DFT (r2SCAN) run on In3SbTe2 [Immm, no. 71], P = 1.5 GPa finished: longest In bond length in the first coordination shell = 3.108 angstrom, ΔV/V0 = -2.780 %
hybrid DFT (HSE06) run on Tl3In2Cl2Br3 [Cm, no. 8], -1.2% (001) biaxial strain finished: longest In bond length in the first coordination shell = 3.373 angstrom, relative change in the (001) interplanar spacing = 1.302 %
hybrid DFT (HSE06) run on wolframite InTaO4 [P2/c], +1% biaxial strain in the (001) plane finished: longest In bond length in the first coordination shell = 2.260 angstrom, relative change in the (001) interplanar spacing = -0.881 %
hybrid DFT (HSE06) run on In3AsS3 [Cm], +3% uniaxial strain along [001] finished: longest In bond length in the first coordination shell = 2.636 angstrom, average transverse strain = -0.544 %
DFT (PBEsol) run on InGa2N3 [Imm2, no. 44] finished: longest In bond length in the first coordination shell = 2.153 angstrom
hybrid DFT (HSE06) run on In4Al2AsPSb4 [C2, no. 5], P = 1 GPa finished: longest In bond length in the first coordination shell = 2.781 angstrom, ΔV/V0 = -1.772 %
hybrid DFT (HSE06) run on Ba3In2As3P [C2, no. 5], P = 2 GPa finished: longest In bond length in the first coordination shell = 2.710 angstrom, ΔV/V0 = -4.461 %
DFT (r2SCAN) run on In4BAs2PSb2 [Cm, no. 8], -0.8% (001) biaxial strain finished: longest In bond length in the first coordination shell = 2.838 angstrom, relative change in the (001) interplanar spacing = 0.614 %
DFT (r2SCAN) run on InB4N5 [Imm2], at 3 GPa finished: longest In bond length in the first coordination shell = 2.053 angstrom, ΔV/V0 = -0.964 %
DFT (r2SCAN) run on InAlN2 [Pmc21] finished: longest In bond length in the first coordination shell = 2.187 angstrom